Calculated properties

[r2SCAN + SOC] AgZn2F5 (space group Cmcm): SOC-induced valence-band spin splitting = 0.00 meV, spin-splitting coefficient α_VB = 0.00 eV Å, CB spin splitting = 0.00 meV, conduction-band spin-splitting coefficient α = 0.00 eV Å
[r2SCAN+rVV10] monoclinic NaTlS3 (space group Cm, No. 8): E_above_hull = 53 meV per atom, cohesive energy = 3.05 eV per atom, crystal density = 4.26 g/cm3, formation energy with SOC = -0.483 eV per atom
[r2SCAN shifted to the HSE06 gap] CuGa2O(SeO3)3 (space group Pmna): long-wavelength refractive index = 1.82, high-frequency dielectric constant = 3.33, real refractive index (589 nm) = 1.85, zero-frequency electronic birefringence Δn(0) = 0.103, birefringence Δn at 589 nm = 0.116, V-number = 36
[r2SCAN+rVV10] triclinic C10H14N2O2S (space group P-1, No. 2): volume = 9.5 Å3/atom
[r²SCAN] Tl3AgMo2O8 (space group P-3m1): conduction-band effective mass parallel to the ab plane = 2.0 mₑ, c-axis electron effective mass = 2.3 mₑ
[r²SCAN] tetragonal LaZnAl3 (space group I4mm, No. 107): plasma frequency = 3.29 eV, RMS Fermi velocity = 5.66 ×10⁵ m/s, ρ_0λ product = 27.1 ×10⁻¹⁶ Ω m², lowest Drude plasma frequency = 3.05 eV, largest principal value of ω_p = 3.41 eV, ρλ product along the best axis = 25.9 ×10⁻¹⁶ Ω m²
[r²SCAN] orthorhombic SrIr2B2 (space group Fddd, No. 70): shear modulus μ = 72.6 GPa, Young's modulus = 192 GPa, Poisson's ratio σ = 0.32, crystal density = 10.7 g/cm3, bulk modulus −V(∂P/∂V) = 178 GPa, universal elastic anisotropy index = 0.74
[r2SCAN+rVV10] trigonal RbNaReBr6 (space group P-31c, No. 163): DOS effective mass m_d* of the conduction band = 7.5 mₑ, effective density of states in the conduction band at 300 K = 5.2e+20 per cm³, CB1–CB2 separation within the CBM spin channel = 0.00 eV, effective mass of holes = 7.5 mₑ, valence-band density-of-states effective mass = 6.4 mₑ, VB effective density of states at 300 K = 4.1e+20 per cm³
[r2SCAN+rVV10] tetragonal Rb4CrSe4 (space group P42/nmc, No. 137): μ_Cr = 2.04 μ_B, μ_Se = -0.05 μ_B
[r²SCAN] Ni3In4 (space group C2/m): electronic DOS at the Fermi energy = 0.48 per eV per atom
[r²SCAN] monoclinic Sr3Ge2Si2 (space group C2/m, No. 12): minimum Ge–Si interatomic distance = 2.41 Å, minimum Sr–Si interatomic distance = 3.11 Å
[r2SCAN+rVV10] triclinic C16H14N4O5 (space group P-1, No. 2): minimum H–N interatomic distance = 1.02 Å, minimum C–H interatomic distance = 1.08 Å, minimum C–N interatomic distance = 1.16 Å, minimum C–O interatomic distance = 1.23 Å, minimum O–N interatomic distance = 1.23 Å, distance between nearest carbon atoms = 1.38 Å